With DFT (LDA), we obtain for trigonal ordered In0.25Ga0.75S (P3m1) (remark: doubtful: it includes the strain energy of another functional's geometry) a formation energy of -0.72 eV per atom.

Calculations on tetragonal ScAlO3 (P4/mbm) with MACE-MPA-0 (machine-learned potential) yield an elastic Debye temperature of 828.9 K.

Calculations on orthorhombic InNi3 (Pmmm) with DFT (LDA) yield a magnetic moment of 0.00 μB per atom.

Calculations on trigonal TiSiC2 (P3m1) (+0.75% isotropic strain within the (0001) plane) with DFT (PBEsol) yield a lattice constant a of 3.265 Å, a lattice constant c of 5.002 Å, a density of 3.595 g/cm³, a mean distance to the nearest neighbour of 1.916 Å, a shortest distance from Si to its first shell of neighbours of 1.880 Å and a longest distance from Si to its first shell of neighbours of 1.942 Å.

With DFT (PBEsol), we obtain for tetragonal WCrO6 (P4/mmm) a formation energy of -1.71 eV per atom.

Calculations on B2 NiAl (+3.6% axial strain along [001] at fixed cross-section) with DFT (PBEsol) yield a lowest optical phonon at the zone centre (negative if imaginary) of 281.2 cm⁻¹.

With LDA+SOC, we obtain for trigonal ScGe2SbS5 (P3m1) an electron effective mass of 0.27 electron masses.

Calculations on hcp Cu (+1.5% isotropic strain within the (10-10) plane) with DFT (PBEsol) yield a density of states within about 0.2 eV of the Fermi level of 0.328 states/eV per atom, a mean Fermi velocity of 9.683 10⁵ m/s, an energy relative to the unstrained cell of 3.515 meV/atom and a mean in-plane stress, positive in tension of 3.355 GPa.

Calculations on tetragonal HfVO4 (P-4m2) with vdW-DF yield a magnetic moment of 0.17 μB per atom.

With DFT (PBE), we obtain for Lu4NiCd (F-43m) a magnetic moment of 0.00 μB per atom.

Calculations on ferroelectric LiNbO3 (uniaxial strain ε = -1% along [11-20]) with DFT (PBEsol) yield a lattice constant c of 13.86 Å, a density of 4.691 g/cm³, a mean distance to the nearest neighbour of 1.910 Å, a shortest distance from Nb to its first shell of neighbours of 1.875 Å, a longest distance from Nb to its first shell of neighbours of 2.135 Å and a mean transverse strain of 0.241 %. Measurements on unstrained LiNbO3 (R3c) find a density of 4.648 g/cm³ (single crystal). Measurements on unstrained LiNbO3 (hexagonal, R3c) find a = 5.15, c = 13.86 Å (single crystal).

With MACE-MPA-0+D3(BJ) (machine-learned potential), we obtain for trigonal CdAl2SnO6 (P-3m1) (remark: without LO-TO splitting) a highest zone-center phonon of 803 cm⁻¹.